Calculated properties

Calculations on V_Cu^0 (site 3 of 3) in ZnCu2Sc3 (space group P-3m1, no. 164) (vs. pure elements, 36 atoms/cell) with SevenNet-0 (machine-learned potential) yield an E_f of 1.03 eV.

With GGA-PBEsol, we obtain for Hf_Nb in Fe9Nb2La (space group C2/m, no. 12) (1 of 6 replaced) a unit-cell edge length a of 8.395 Å, a b-axis length of 4.846 Å, a lattice parameter c of 8.334 Å, an average nearest-neighbor distance at the 16-coordinate dopant site of 2.877 Å and a change in average atomic volume of 0.708 %.

With GAM, we obtain for Zr_Sc (next to 3 Al, 4 Cu, 1 Ir and 6 Sc) in AlCu2IrSc4 (space group R-3m, no. 166) (1 of 16 replaced) a density of states within about 0.4 eV of the Fermi energy of 0.692 states/eV per atom.

With GGA-PBEsol, we obtain for Ti4Zr2HfN7 (space group R3m, no. 160) an E_f of -1.88 eV/atom.

Calculations on Li2IrCl6 (lithium hexachloroiridate(IV)) (space group R-3, no. 148) with rev-vdW-DF2 yield a density of states within about 0.4 eV of the Fermi energy of 0.627 states/eV per atom, a spin polarization near the Fermi level of -23.52 % and a largest local spin magnetic moment μ_spin of 0.510 μB.

With r²SCAN+D3(BJ)-ATM+SOC, we obtain for P substituting for As in CaTaAs2 (space group R-3m) (1 in 14) a density of states within about 0.4 eV of the Fermi energy of 0.415 states/eV per atom.

Calculations on V_Ge^0 (next to 1 C) in Ge3Si8C (space group Cm, no. 8) (vs. pure elements, 36 atoms/cell) with GGA-PBEsol yield an E_f of 0.95 eV.

With HSE06 hybrid DFT, we obtain for the (110) surface of NaFeGe2O6 (space group C2/c) (13.1 Å film) (remark: not the ground state) a computed band-gap energy of 3.75 eV.

Calculations on Se_S (site 1 of 3) in Li2B2S5 (space group Cmcm, no. 63) (1 of 30 replaced) with DD-RSH-CAM yield a computed largest gap near E_F of 4.507 eV and a computed occupied-unoccupied gap of 4.507 eV.

With r2SCAN meta-GGA, we obtain for H_i^0 in InScRb2Cl6 (space group R-3, no. 148) (vs. pure elements, 30 atoms/cell) an E_f of 1.49 eV.

With HSE06 hybrid DFT, we obtain for Mn_Ir (site 1 of 2) in IrTa (space group Pmma, no. 51) (1 of 12 replaced) a density of states within about 0.4 eV of the Fermi energy of 0.589 states/eV per atom.

With GGA-PBEsol, we obtain for a (110) slab of AlZnPdTi (space group F-43m, no. 216) (thickness t = 8.7 Å) a density of states within about 0.2 eV of the Fermi energy of 0.485 states/eV per atom.